[r2SCAN] D022 TaNi3 in I4/mmm (remark: doubtful: it includes the strain energy of another functional's geometry): formation energy = -0.33 eV/atom
[r2SCAN] gamma-SnF2 (remark: doubtful: it includes the strain energy of another functional's geometry): formation energy = -2.40 eV/atom; vs expt.: SnF2 (monoclinic, C2/c): formation enthalpy -2.24 eV/atom
[PBE] cubic LaBiAl2O6 in Fm-3m (remark: doubtful: it includes the strain energy of another functional's geometry): formation energy = -2.62 eV/atom
[r²SCAN+D3(BJ)] orthorhombic NbRuO4 in Cmmm (remark: doubtful: it includes the strain energy of another functional's geometry): formation energy = -2.03 eV/atom
[PBE+U] rhombohedral Eu5Co2C6 in R-3m: formation energy = 0.57 eV/atom
[PET-OMat-S (machine-learned potential)] monoclinic In4S3Te3 in C2/m (remark: doubtful: it includes the strain energy of another functional's geometry): formation energy = -0.32 eV/atom
[LDA] hexagonal CoSb6S2 in P-62m: formation energy = 0.14 eV/atom
[AM05] orthorhombic TiWCu6 in Pmm2: formation energy = 0.13 eV/atom
[MACE-MPA-0 (machine-learned potential)] Mg2InGa3O8 in R-3m: formation energy = -2.20 eV/atom
[r2SCAN] Ga2Al3P2As3 in Cm (remark: doubtful: it includes the strain energy of another functional's geometry): formation energy = -0.59 eV/atom
[PBEsol] Sn2Si3Ge5 in I-4m2: formation energy = 0.06 eV/atom
[MACE-MPA-0 (machine-learned potential)] orthorhombic Ba2InSbTe5 in Cmc21: formation energy = -0.96 eV/atom
[PBE] cubic ScAg2Mg in Fm-3m: formation energy = -0.29 eV/atom
[PBE] Zr3Nb2WN6 in Cmmm (remark: doubtful: it includes the strain energy of another functional's geometry): formation energy = -1.15 eV/atom
[SevenNet-l3i5 (machine-learned potential)] rhombohedral LiPd in R-3m: formation energy = -0.44 eV/atom
[PBE] rhombohedral LiBiO3 in R-3c: formation energy = -1.18 eV/atom
[r²SCAN+rVV10] rhombohedral GeSb2S2Te2 in R3m (remark: doubtful: it includes the strain energy of another functional's geometry): formation energy = 0.03 eV/atom
[MACE-MPA-0 (machine-learned potential)] hexagonal ZrSiC2 in P63mc: formation energy = 0.05 eV/atom
[PBEsol] cubic perovskite PbTiO3: formation energy = -2.37 eV/atom; vs expt.: PbTiO3 (P4mm): formation enthalpy -1195 kJ/mol, or -2.4765 eV/atom (298 K)
[rSCAN] cubic Li2VNbO6 in Fm-3m: formation energy = -2.40 eV/atom
[PBEsol] CaHgC2O6 in R-3: formation energy = -1.69 eV/atom
[PBE] trigonal SnHgZnTe3 in P3m1: formation energy = -0.19 eV/atom
[PET-OMat-S (machine-learned potential)] MoTiS4 in P-4m2: formation energy = -0.55 eV/atom
[PBE] orthorhombic Rh2ZnGe3 in Fmm2: formation energy = -0.29 eV/atom
[PET-OMat-S (machine-learned potential)] monoclinic GeSi5N8 in Pm: formation energy = -0.97 eV/atom
[r2SCAN] orthorhombic Ge2BiSb3Se8 in C222 (remark: doubtful: it includes the strain energy of another functional's geometry): formation energy = -0.16 eV/atom
[LDA] In3Al2P5 in R3m (remark: doubtful: it includes the strain energy of another functional's geometry): formation energy = -0.33 eV/atom
[revPBE] monoclinic TiWGe2Si2 in C2 (remark: doubtful: it includes the strain energy of another functional's geometry): formation energy = -0.21 eV/atom
[r2SCAN] HfSi2CGe2 in Cm: formation energy = 0.15 eV/atom
[MACE-MPA-0 (machine-learned potential)] tetragonal Li5HfNAs2 in P4/mmm: formation energy = -0.79 eV/atom
[r2SCAN] monoclinic TaWC2 in C2/m: formation energy = -0.23 eV/atom
[revTPSS] tetragonal Cd2InPO2 in I4/mmm (remark: doubtful: it includes the strain energy of another functional's geometry): formation energy = -0.50 eV/atom